Computed values

Compound  Symmetry  Case  Theory  Remark  Result
WTaC2  P3m1  -  LDA  doubtful  formation energy 0.33 eV per atom
PtFeNi6  Fm-3m  (1,1) superlattice  SCAN  doubtful: it includes the strain energy of another functional's geometry  formation energy -0.13 eV per atom
NiMnCd2O4  P3m1  (1,1) superlattice  rSCAN  not the ground state  density of states within about 0.4 eV of the Fermi level 0.243 states/eV per atom; spin polarisation near the Fermi level -46.80 %; largest spin moment on one atom 4.286 μB
ordered In0.5Ga0.5S  -  freestanding sheet, 2L, θ = 180°, S atop Ga  PBE+D3(BJ)  -  lattice constant a 3.726 Å; mean distance to the nearest neighbour 2.446 Å; height between the outermost atoms 12.90 Å; spacing of the two layers' centres 7.952 Å